At the r²SCAN+rVV10+SOC level, TaNb3Mo2C3 [#156] shows an enthalpy of formation of -0.49 eV per atom.
According to HSE, CdPb3S3Se [#160] has an enthalpy of formation of -0.48 eV per atom.
When CuGaSe2 (I-42d) is measured, the formation enthalpy is -316.6 kJ/mol. At the HSE level, CuGaSe2 [P-4m2] shows an enthalpy of formation of -0.62 eV per atom.
At the r²SCAN+SOC level, Ta4Nb3 [#139] shows an enthalpy of formation of 0.00 eV per atom.